Within r²SCAN, CsTlSnCl6 (space group F-43m) is found to have an enthalpy of mixing ΔH_mix from the Fm3̄m end members Tl₂SnCl₆ and Cs₂SnCl₆ of 5.740 meV per atom.